DFT results

Crystal & Space group & Case & Theory & Remark & Result \\
\hline
LN-type ZnTiO$_{3}$ & - & $\mathrm{Ir_{Ti}}$, 1 in every 8 substituted & r2SCAN & - & lattice constant a 5.098 Å; lattice constant c 13.71 Å; mean distance from the doped site to its 3 nearest neighbours 1.992 Å; change in volume per atom 0.284 % \\
B2 PdAl & - & $\mathrm{Ti_{Al}}$, 1 in every 16 substituted & PBEsol & - & density of states within about 0.4 eV of the Fermi level 0.422 states/eV per atom \\
tetragonal SrMgRh$_{2}$Ge$_{2}$ & P4mm & neutral $\mathrm{V_{Rh}}$, relative to the pure elements, supercell of 24 atoms & r2SCAN+D3(BJ)-ATM & doubtful: it includes the strain energy of another functional's geometry & formation energy 2.00 eV \\
AgGaTe2 & R3m & Sb substituting for Te (next to 1 Ag and 3 Ga), 1 in 14 & HSE06 & - & density of states within about 0.4 eV of the Fermi level 0.173 states/eV per atom \\
WMo2CrN4 & P-6m2 & - & HSE06 & - & density of states within about 0.4 eV of the Fermi level 0.382 states/eV per atom \\
hexagonal Sc$_{3}$Pt$_{3}$CuGe$_{2}$ & P$\bar{6}$2m & - & PET-MAD-S 1.6 (machine-learned potential) & - & elastic constant C44 55.99 GPa; Poisson's ratio (Hill average) 0.319; longitudinal speed of sound in a polycrystal 4.571 km/s; transverse speed of sound in a polycrystal 2.357 km/s; elastic Debye temperature 307.6 K \\
SrRh6GeAs3 & P-6m2 & neutral Rh vacancy (12-fold site), 33-atom cell & r2SCAN & - & density of states within about 0.4 eV of the Fermi level 0.451 states/eV per atom \\
cubic SrIrSi & P2$_{1}$3 & (001) slab, 9.7 Å thick & SOGGA & - & work function 2.20 eV \\